W2RhCoAl4 in #166, P = 12 GPa by LAK -> computed bandgap energy 0.00 eV
LuScSi2O7 in #5, (100)-plane biaxial strain: +3.6%, cell clamped out of plane by r2SCAN meta-GGA -> computed bandgap energy 4.79 eV
In2GaTe3 in #164 by r2SCAN meta-GGA -> computed bandgap energy 0.00 eV
β-Nb2N, (0001)-plane biaxial strain: +2.4%, cell clamped out of plane by r2SCAN+D3(BJ)-ATM -> computed bandgap energy 0.00 eV [experiment: unstrained Nb2N (phase not stated): band gap 0 eV (a metal, no gap)]
WSSe, ultrathin sheet, +0.8% in-plane biaxial strain by DFT (PBEsol) -> computed bandgap energy 1.70 eV
SnPb3C2Ge2 in #25 by DFT (PBEsol) -> computed bandgap energy 0.00 eV
W2Mo2S5Se3, ultrathin sheet, uniaxial ΔL/L_0 = +1.2% along the in-plane direction orthogonal to a shortest lattice vector by HSE06@PBE -> computed bandgap energy 2.06 eV
Ca3SiS in P3m1, at 2 GPa by DFT (PBEsol) -> computed bandgap energy 0.65 eV